HfO2 (Pca2₁), (011) film at +2% biaxial strain, single domain, axis 1 the long one and 3 along the polarization as counted from fluorite / r²SCAN+rVV10 (remark: not checked against measurements) / second-order elastic constant C44: 95 GPa / second-order elastic constant C55: 79 GPa / second-order elastic constant C66: 127 GPa
polar orthorhombic (Pca2_1) HfO2, La on 12.5% of cation sites, Ce on 6.25% of cation sites, compensating O vacancies on 3.12% of O sites, stress-free, one quasi-random Hf26La4Ce2O62 cell, single domain, axis 1 the long one and 3 along the polarization as counted from fluorite / HSE (remark: not checked against measurements; the polar phase is strongly distorted) / second-order elastic constant C44: 75 GPa / second-order elastic constant C55: 62 GPa / second-order elastic constant C66: 85 GPa
ZrO2 (Pca2₁), (101) film at +3% biaxial strain, single domain, axis 1 the long one and 3 along the polarization as counted from fluorite / LDA (remark: not checked against measurements) / second-order elastic constant C44: 72 GPa / second-order elastic constant C55: 53 GPa / second-order elastic constant C66: 100 GPa
polar orthorhombic (Pca21) Hf0.5Zr0.5O2 with Ca on 3.12% of the cation sites and compensating vacancies on 1.56% of the O sites, (001) film at 0% biaxial strain, one quasi-random Zr16Hf15CaO63 cell, single domain, axis 1 the long one and 3 along the polarization as counted from fluorite / GGA-PBEsol (remark: not checked against measurements) / second-order elastic constant C44: 82 GPa / second-order elastic constant C55: 80 GPa / second-order elastic constant C66: 114 GPa
polar orthorhombic (Pca21) ZrO2 with Dy on 12.5% of the cation sites and compensating vacancies on 3.12% of the O sites, stress-free, one quasi-random Zr28Dy4O62 cell, single domain, axis 1 the long one and 3 along the polarization as counted from fluorite / HSE (remark: not checked against measurements; a more distorted form of the stress-free polar phase is lower) / second-order elastic constant C44: 72 GPa / second-order elastic constant C55: 63 GPa / second-order elastic constant C66: 96 GPa
polar orthorhombic (Pca21) Hf0.5Zr0.5O2 with Mg on 6.25% of the cation sites and compensating vacancies on 3.12% of the O sites, (001) film at -2% biaxial strain, one quasi-random Hf15Zr15Mg2O62 cell, single domain, axis 1 the long one and 3 along the polarization as counted from fluorite / GGA-PBEsol (remark: not checked against measurements) / second-order elastic constant C44: 68 GPa / second-order elastic constant C55: 79 GPa / second-order elastic constant C66: 109 GPa
polar orthorhombic (Pca21) ZrO2 with Al on 6.25% of the cation sites and compensating vacancies on 1.56% of the O sites, (001) film at +2% biaxial strain, one quasi-random Zr30Al2O63 cell, single domain, axis 1 the long one and 3 along the polarization as counted from fluorite / r²SCAN+rVV10 (remark: not checked against measurements; the polar phase is strongly distorted) / second-order elastic constant C44: 68 GPa / second-order elastic constant C55: 33 GPa / second-order elastic constant C66: 70 GPa
polar orthorhombic (Pca21) Hf0.5Zr0.5O2 with Ca on 6.25% of the cation sites and compensating vacancies on 3.12% of the O sites, (111) film at +2% biaxial strain, one quasi-random Hf15Zr15Ca2O62 cell, single domain, axis 1 the long one and 3 along the polarization as counted from fluorite / LDA (remark: not checked against measurements) / second-order elastic constant C44: 73 GPa / second-order elastic constant C55: 63 GPa / second-order elastic constant C66: 90 GPa
polar orthorhombic (Pca21) Hf0.5Zr0.5O2 with Dy on 18.8% of the cation sites and compensating vacancies on 4.69% of the O sites, stress-free, one quasi-random Hf13Zr13Dy6O61 cell, single domain, axis 1 the long one and 3 along the polarization as counted from fluorite / r²SCAN (remark: not checked against measurements; the polar phase is strongly distorted; a more distorted form of the stress-free polar phase is lower) / second-order elastic constant C44: 54 GPa / second-order elastic constant C55: 65 GPa / second-order elastic constant C66: 78 GPa
ZrO2 (polar orthorhombic, Pca2_1) with Ce on 12.5% of cation sites, dopants filling adjacent cation planes in turn, the planes perpendicular to the orthorhombic c axis of the polar phase, stress-free, Zr28Ce4O64 cell, single domain, axis 1 the long one and 3 along the polarization as counted from fluorite / HSE (remark: not checked against measurements) / second-order elastic constant C44: 83 GPa / second-order elastic constant C55: 68 GPa / second-order elastic constant C66: 106 GPa
polar orthorhombic (Pca21) Hf0.5Zr0.5O2 with Sc on 6.25% of the cation sites and compensating vacancies on 1.56% of the O sites, (111) film at -1% biaxial strain, one quasi-random Hf15Zr15Sc2O63 cell, single domain, axis 1 the long one and 3 along the polarization as counted from fluorite / r²SCAN (remark: not checked against measurements) / second-order elastic constant C44: 86 GPa / second-order elastic constant C55: 87 GPa / second-order elastic constant C66: 123 GPa
Ce-doped polar orthorhombic ZrO2 (Pca2₁) with Ce on 9.38% of cation sites, stress-free, one quasi-random Zr29Ce3O64 cell, single domain, axis 1 the long one and 3 along the polarization as counted from fluorite / r²SCAN (remark: not checked against measurements) / second-order elastic constant C44: 81 GPa / second-order elastic constant C55: 75 GPa / second-order elastic constant C66: 109 GPa
anion-doped polar o-Hf0.5Zr0.5O2 with 3.12% of the anion sites occupied by N and 1.56% of the O sites vacant as charge compensation, (001) film at +2% biaxial strain, one quasi-random Hf16Zr16O61N2 cell, single domain, axis 1 the long one and 3 along the polarization as counted from fluorite / LDA (remark: not checked against measurements) / second-order elastic constant C44: 83 GPa / second-order elastic constant C55: 80 GPa / second-order elastic constant C66: 108 GPa
polar orthorhombic (Pca21) Hf0.5Zr0.5O2 with Co on 3.12% of the cation sites and compensating vacancies on 1.56% of the O sites, stress-free, one quasi-random Zr16Hf15CoO63 cell, single domain, axis 1 the long one and 3 along the polarization as counted from fluorite / GGA-PBEsol (remark: not checked against measurements) / second-order elastic constant C44: 79 GPa / second-order elastic constant C55: 78 GPa / second-order elastic constant C66: 115 GPa
polar orthorhombic (Pca21) HfO2 with 50% Zr on the cation sites, the dopants filling adjacent cation planes in turn, normal to the a axis, stress-free, Hf16Zr16O64 cell, single domain, axis 1 the long one and 3 along the polarization as counted from fluorite / r²SCAN (remark: not checked against measurements) / second-order elastic constant C44: 92 GPa / second-order elastic constant C55: 89 GPa / second-order elastic constant C66: 130 GPa
ZrO2 (polar orthorhombic, No. 29) doped with Lu and Nb on 12.5% and 12.5% of the cation sites respectively, stress-free, one quasi-random Zr24Lu4Nb4O64 cell, single domain, axis 1 the long one and 3 along the polarization as counted from fluorite / r²SCAN (remark: not checked against measurements) / second-order elastic constant C44: 81 GPa / second-order elastic constant C55: 74 GPa / second-order elastic constant C66: 113 GPa
ZrO2 (polar orthorhombic, No. 29) doped with Al and Ta on 6.25% and 6.25% of the cation sites respectively, (001) film at -2% biaxial strain, one quasi-random Zr28Al2Ta2O64 cell, single domain, axis 1 the long one and 3 along the polarization as counted from fluorite / GGA-PBEsol (remark: not checked against measurements) / second-order elastic constant C44: 81 GPa / second-order elastic constant C55: 85 GPa / second-order elastic constant C66: 124 GPa
Hf0.5Zr0.5O2 (polar orthorhombic, No. 29) doped with Y and Ta on 6.25% and 6.25% of the cation sites respectively, stress-free, one quasi-random Hf14Zr14Y2Ta2O64 cell, single domain, axis 1 the long one and 3 along the polarization as counted from fluorite / HSE (remark: not checked against measurements) / second-order elastic constant C44: 92 GPa / second-order elastic constant C55: 84 GPa / second-order elastic constant C66: 125 GPa
polar orthorhombic (Pca21) ZrO2 with Sr on 3.12% of the cation sites and compensating vacancies on 1.56% of the O sites, (001) film at -2% biaxial strain, one quasi-random Zr31SrO63 cell, single domain, axis 1 the long one and 3 along the polarization as counted from fluorite / r²SCAN+rVV10 (remark: not checked against measurements) / second-order elastic constant C44: 88 GPa / second-order elastic constant C55: 92 GPa / second-order elastic constant C66: 130 GPa
V-doped polar orthorhombic (Pca2_1) ZrO2 with V on 12.5% of the cation sites and compensating vacancies on 3.12% of the cation sites, stress-free, one quasi-random Zr27V4O64 cell, single domain, axis 1 the long one and 3 along the polarization as counted from fluorite / LDA (remark: not checked against measurements) / second-order elastic constant C44: 65 GPa / second-order elastic constant C55: 50 GPa / second-order elastic constant C66: 87 GPa